crystal, space group, system, functional, remark, result
Be3O4Zn, #38, [010] axis strained uniaxially by +2.25%, MACE-MPA-0 (machine-learned potential), -, "ΔE vs. the undeformed cell 2.931 meV atom⁻¹; uniaxial stress (+ tensile, − compressive) 4.854 GPa"
CoCuNb6, #200, [001] axis strained uniaxially by +1.6%, SevenNet-l3i5 (machine-learned potential), -, "ΔE vs. the undeformed cell 2.197 meV atom⁻¹; uniaxial stress (+ tensile, − compressive) 2.613 GPa"
SeSn4Te3, #123, "(001) in-plane biaxial strain of -4.5%, no out-of-plane cell relaxation", PBEsol, -, ΔE vs. the undeformed cell 64.81 meV atom⁻¹; mean in-plane stress (negative in compression) -8.771 GPa
GeO6SnZn2, #146, -0.8% biaxial strain parallel to (10-10), SevenNet-0 (machine-learned potential), -, ΔE vs. the undeformed cell 1.233 meV atom⁻¹; mean in-plane stress (negative in compression) -2.303 GPa
Pb2SSe, R-3m, "+4.5% uniaxial strain along [0001], other dimensions held", PBE, -, "ΔE vs. the undeformed cell 12.52 meV atom⁻¹; uniaxial stress (+ tensile, − compressive) 3.186 GPa"
rhombohedral BTO, -, [0001] axis strained uniaxially by -2%, PET-OMat-S (machine-learned potential), -, "ΔE vs. the undeformed cell 3.459 meV atom⁻¹; uniaxial stress (+ tensile, − compressive) -4.185 GPa"
vanadium monoboride, #225, [110] axis strained uniaxially by -2.25%, AM05, doubtful: it includes the strain energy of another functional's geometry, ΔE vs. the undeformed cell 8.957 meV atom⁻¹
Al2LaO6Y, #155, +1.6% biaxial strain parallel to (0001), PBEsol, -, ΔE vs. the undeformed cell 7.439 meV atom⁻¹; mean in-plane stress (negative in compression) 7.068 GPa
AuPdSn8, #21, "(001) in-plane biaxial strain of +2%, no out-of-plane cell relaxation", PBEsol, doubtful, ΔE vs. the undeformed cell 8.429 meV atom⁻¹
AlGa2InSb4, #8, [100] axis strained uniaxially by +1%, PBE, -, "ΔE vs. the undeformed cell 0.726 meV atom⁻¹; uniaxial stress (+ tensile, − compressive) 0.757 GPa"
As3GaIn4Sb2, #8, +1.6% biaxial strain parallel to (010), PBEsol, -, ΔE vs. the undeformed cell 4.618 meV atom⁻¹; mean in-plane stress (negative in compression) 1.578 GPa
HgSSeZn, #160, -1% biaxial strain parallel to (0001), PET-OMAD-S (machine-learned potential), -, ΔE vs. the undeformed cell 1.516 meV atom⁻¹; mean in-plane stress (negative in compression) -1.022 GPa
SiGe, Pmna, -1% biaxial strain in the (001) plane, PET-MAD-S 1.6 (machine-learned potential), -, ΔE vs. the undeformed cell 1.723 meV atom⁻¹; mean in-plane stress (negative in compression) -1.331 GPa
CoFe2Pd5, #123, -0.75% biaxial strain parallel to (100), PET-OMat-S (machine-learned potential), -, ΔE vs. the undeformed cell 1.506 meV atom⁻¹; mean in-plane stress (negative in compression) -2.286 GPa
antiperovskite Sc3InN, Pm-3m, -1% biaxial strain in the (001) plane, PET-OMat-S (machine-learned potential), -, ΔE vs. the undeformed cell 2.726 meV atom⁻¹; mean in-plane stress (negative in compression) -2.480 GPa
rutile tungsten dioxide, #136, "(001) in-plane biaxial strain of +2.4%, no out-of-plane cell relaxation", PBE, -, ΔE vs. the undeformed cell 28.05 meV atom⁻¹; mean in-plane stress (negative in compression) 15.91 GPa
Co2GeSi, #4, sheared by +3.6% between the [010] and [100] axes, MACE-MPA-0 (machine-learned potential), -, ΔE vs. the undeformed cell 5.309 meV atom⁻¹; shear stress 4.085 GPa
HfO8Zr3, #115, -0.8% biaxial strain parallel to (110), SevenNet-0 (machine-learned potential), -, ΔE vs. the undeformed cell 1.545 meV atom⁻¹; mean in-plane stress (negative in compression) -2.695 GPa
Pt2PdNiSi4, Pm, +1% biaxial strain in the (001) plane, PET-OMat-S (machine-learned potential), -, ΔE vs. the undeformed cell 2.028 meV atom⁻¹; mean in-plane stress (negative in compression) 2.282 GPa
N3TaZr2, #139, "+4.5% uniaxial deformation along [100], cell otherwise fixed", r2SCAN, doubtful, ΔE vs. the undeformed cell 30.01 meV atom⁻¹
Pb6Sn2Se3Te5, Amm2, +0.5% biaxial strain in the (001) plane, PET-OMat-S (machine-learned potential), -, ΔE vs. the undeformed cell 0.532 meV atom⁻¹; mean in-plane stress (negative in compression) 0.513 GPa
Ge3N8Si2Sn, #6, +2.4% biaxial strain parallel to (001), r2SCAN, -, ΔE vs. the undeformed cell 11.71 meV atom⁻¹; mean in-plane stress (negative in compression) 6.133 GPa
anti-K2NiF4-type Ca4OP2, -, sheared by +3.38% between the [001] and [110] axes, PBEsol, -, ΔE vs. the undeformed cell 3.093 meV atom⁻¹; shear stress 1.383 GPa
Ba2SeS, P4/mmm, +1.2% biaxial strain in the (001) plane, MACE-MPA-0+D3(BJ) (machine-learned potential), -, ΔE vs. the undeformed cell 3.207 meV atom⁻¹; mean in-plane stress (negative in compression) 1.206 GPa
Pb4S3Se, Cmmm, +3% biaxial strain in the (001) plane, PBEsol, doubtful: it includes the strain energy of another functional's geometry, ΔE vs. the undeformed cell 31.53 meV atom⁻¹
orthorhombic calcium titanium oxide, #62, [001] axis strained uniaxially by -1%, rigid-ion Morse (force field), -, "ΔE vs. the undeformed cell 0.919 meV atom⁻¹; uniaxial stress (+ tensile, − compressive) -2.600 GPa"
wurtzite ZnSe, P63mc, +1% uniaxial strain along [0001], PET-OMAD-S (machine-learned potential), -, "ΔE vs. the undeformed cell 0.736 meV atom⁻¹; uniaxial stress (+ tensile, − compressive) 1.038 GPa"
CoCu2Ti, #99, +0.5% biaxial strain parallel to (001), LDA, doubtful: it includes the strain energy of another functional's geometry, ΔE vs. the undeformed cell 2.845 meV atom⁻¹
AlGa5N6, #156, "(0001) in-plane biaxial strain of +2.4%, no out-of-plane cell relaxation", GFN1-xTB (tight binding), -, ΔE vs. the undeformed cell 10.38 meV atom⁻¹; mean in-plane stress (negative in compression) 5.044 GPa
GeS3Sc2Te, #44, +3.6% biaxial strain parallel to (001), LDA, -, ΔE vs. the undeformed cell 25.23 meV atom⁻¹; mean in-plane stress (negative in compression) 5.162 GPa
α-lead(IV) oxide, #60, -1% biaxial strain parallel to (100), LDA, doubtful: it relaxed to a cell whose proportions differ from the given one's by over 8%, ΔE vs. the undeformed cell 1.121 meV atom⁻¹; mean in-plane stress (negative in compression) -1.472 GPa
BrCa2ClH2, #99, -1% biaxial strain parallel to (001), PBE+D3(BJ), -, ΔE vs. the undeformed cell 0.766 meV atom⁻¹; mean in-plane stress (negative in compression) -0.678 GPa